DFT results

adsorbate-free Ta(110), Cl atom (in Cl3W; bonded to W, and to 3 Ta of the surface; one of 3 alike) of the adsorbed product of the step WCl4* → WCl3* + Cl* (earlier: WCl5 dissociates at its bond to Cl), adsorbed at an areal density of 0.81/nm² by r2SCAN ΔSCF on r2SCAN+rVV10 geometries (remark: not checked against measurements; the product may have lower forms) => Cl 2p3/2 binding energy shift relative to Cl bonded to H in gas-phase HCl (work function of the adsorbate-free surface added) -2.37 eV, Cl 2p3/2 BE shift, initial-state part (adsorbate-free surface WF added, reference: Cl bonded to H in gas-phase HCl) 2.06 eV, Cl 2p3/2 BE shift due to final-state effects, referenced to Cl bound to H in HCl vapor (WF of the adsorbate-free surface added to the BE) -4.43 eV